Calculated properties

amorphous InGaZnO4 (cooled at 270 K/ps), O atom (bonded to 1 In, 1 Ga and 2 Zn; 3.78 Å from the defect) at an O vacancy (charge 0; the missing O was bonded to 1 In and 2 Ga; nearest metals Ga at 1.7 Å, In at 2.0 Å, Ga at 2.1 Å, Ga at 3.0 Å and Zn at 3.3 Å)
functional: LAK on r²SCAN geometries
remark: such values missed their lab check; a learned potential made the glass
oxygen-17 quadrupolar coupling C_Q: 2.96 MHz